Simulation summary

Ge3Si2C [P3m1], Bi substituting for Ge (next to 3 Ge and 1 Si), 1 in 12 | GFN1-xTB (tight binding) | density of states within about 0.4 eV of the Fermi energy 0.211 states/eV per atom
ordered Sn0.125Ge0.875 [Pmm2, #25], Sb incorporated on the Sn sublattice, 1 out of 4 | GFN1-xTB (tight binding) | density of states within about 0.4 eV of the Fermi energy 0.149 states/eV per atom
Al3Ba3Si2Ge [R32, #155] | r2SCAN+rVV10 | density of states within about 0.4 eV of the Fermi energy 0.486 states/eV per atom
A15 V3Si [Pm-3n], Nb substituting for V, 1 in 24 | PBEsol | density of states within about 0.4 eV of the Fermi energy 1.217 states/eV per atom
cubic K2CrF6 [Fm-3m] | PBE+U (remark: doubtful) | density of states within about 0.4 eV of the Fermi energy 0.420 states/eV per atom | spin polarisation in the vicinity of the Fermi level 100 %
Y2Zn17 [R-3m], Ni substituting for Zn (14-fold site), 5.88% Ni | PBEsol | density of states within about 0.4 eV of the Fermi energy 0.353 states/eV per atom
Ti3CN2 [C2/m, #12], neutral C-site vacancy, 30-atom simulation cell | PBEsol | density of states within about 0.4 eV of the Fermi energy 0.351 states/eV per atom
Al12NbTa2Ti [Pmmm, #47] | vdW-DF2 | density of states within about 0.4 eV of the Fermi energy 0.254 states/eV per atom
Si2CGe [P63mc, #186], neutral Ge-on-Si antisite (4-fold site), 32-atom simulation cell | WC | density of states within about 0.4 eV of the Fermi energy 0.201 states/eV per atom
WMoC2 [Pmm2], B substituting for C (next to 4 Mo and 2 W), 12.5% B | PBEsol | density of states within about 0.4 eV of the Fermi energy 0.268 states/eV per atom
TiHf4C2N3 [Cm, #8], Ta incorporated on the Hf sublattice (site 2 of 4), 1 out of 12 | r2SCAN | density of states within about 0.4 eV of the Fermi energy 0.251 states/eV per atom
PdCu3 [R-3m], under -1% of biaxial strain in the (111) plane | vdW-DF2 | density of states within about 0.4 eV of the Fermi energy 0.305 states/eV per atom
delta′-NbN [P63/mmc], P substituting for N, 25% P | PBE | density of states within about 0.4 eV of the Fermi energy 0.399 states/eV per atom
MoTiN2 [P3m1, #156], neutral Mo-site vacancy (site 2 of 2), 32-atom simulation cell | LDA | density of states within about 0.4 eV of the Fermi energy 0.505 states/eV per atom
Si5C3Ge2 [Cm, #8], neutral Ge-on-Si antisite (site 3 of 3), 30-atom simulation cell | vdW-DF-C09 | density of states within about 0.4 eV of the Fermi energy 0.154 states/eV per atom
C54 TiSi2 [Fddd, #70], vanadium incorporated on the Ti sublattice, 25% V-doped | PW91 | density of states within about 0.4 eV of the Fermi energy 0.329 states/eV per atom